{"compound": "CH3CHOH(ads) on Ir(111) with an initial acetylacetonate coverage of 3.1 per nm²", "system": "1.61 nm² cell, acac: acetylacetonate", "method": "rev-vdW-DF2", "remark": "the layer rearranges into a higher form than its reference, and a lower one may exist; the layer has a lower arrangement that the search missed; the search may have missed a lower arrangement of the layer", "minimum adsorbate–surface C–Ir distance [Å]": 2.14, "minimum adsorbate–surface O–Ir distance [Å]": 2.12, "r_max(C–H), adsorbate-internal bonds [Å]": 1.11, "length of the C–C bond in the adsorbed state [Å]": 1.52, "d(C–O) in the adsorbate [Å]": 1.47, "d(O–H) in the adsorbate [Å]": 1.05}